An Al(Ge) center in GeO [Pca2₁, orthorhombic] (at the chemical potential limit most favorable to the defect) was studied in r²SCAN+rVV10 with HSE06 band edges, where its formation energy with Fermi level at valence band top (charge +1) equals 1.98 eV, its formation energy with Fermi level at valence band top (charge 0) equals 2.68 eV and its formation energy with Fermi level at valence band top (charge -1) equals 4.12 eV.